a (110)-oriented Sr5N2S2 surface (space group C2/m) (13.4 Å film) was studied in DFT (PBEsol), where its ionization potential (IP) equals 3.1 eV.
A (10-10)-oriented film of Mn2Ge (about 14 Å thick) was studied in HSE06 hybrid DFT, where its magnetic moment per atom equals 2.4 μB/atom.